Calculated properties

A C atom (bonded to 3 H and Al; one of 3 alike) of intact adsorbed AlMe3 on silylated SiO2 (α-cristobalite, (101) face) with 2.4 –OSi(CH₃)₃ and 2.4 residual OH per nm² (coverage 0.61 per nm²) was studied in PBEsol ΔSCF on r²SCAN+rVV10 geometries (remark: its lab check passed, but had no case like this; one of several forms of this termination), where its C 1s XPS peak position on a binding-energy scale zeroed at the adsorbate-free surface's vacuum level and calibrated with one measured line equals 287.74 eV.